formula, system, method, remark, defect charge q stable over the whole GaN bandgap [e]
"silicon dangling bond back-bonded to three N atoms with an H atom added, near the interface of Si3N4 on the polar faces of GaN", "Si3N4/GaN interface #2 (N-polar, (000-1)), 1.0 Å on the amorphous Si3N4 side", r2SCAN meta-GGA, one site in one model; shallow levels aren't counted; a lower structure may be missing; a form with H as a separate proton is probably lower, 0.00
an N vacancy near the interface of SiO2 on GaN(1-100), "1.7 Å into the GaN from interface 1, at a site bonded to 4 Ga", r2SCAN meta-GGA, one site in one model; shallow levels aren't counted; the defect moves or rebonds away from this site, 1
substitutional Al on the Ga site near the interface of Al0.25Ga0.75N grown pseudomorphically on GaN(0001), "in GaN, 6.2 Å from interface 1 (GaN (0001), Ga face, against Al0.25Ga0.75N), 4 N neighbours", r2SCAN meta-GGA, one site in one model; shallow levels aren't counted, 0.00